Calculated properties

crystal; symmetry; system; method; result
Co5Ga; P-62m, #189; -; DFT (r2SCAN); "shear modulus 89 GPa; Young's modulus 233 GPa"
delta-TaN; Fm-3m; -; r²SCAN, from the Fermi surface; mean plasma frequency 10.89 eV
Cu2In2MgS5; Cm, #8; -; r²SCAN with the gap of HSE06, with independent particles; highest principal refractive index at 1310 nm 2.63
BiFeO4; I41md, #109; temperature: 300, mass of: Bi, mass: 55.8; Boltzmann equation in r²SCAN+U, with Bi's mass set to 55.8; "mean width of the phonons, as a share of their frequency, at 300 K by the Boltzmann equation in r2SCAN+U, with one element's mass changed 1.59 %; share of the lattice thermal conductivity that is tunnelling between modes at 300 K by the Boltzmann equation in r2SCAN+U, with one element's mass changed 4.18 %; share of the heat-carrying phonons' scattering that is by four-phonon collisions at 300 K by the Boltzmann equation in r2SCAN+U, with one element's mass changed 5.2 %; free path beyond which half of the heat is carried at 300 K by the Boltzmann equation in r2SCAN+U, with one element's mass changed 35.6 nm"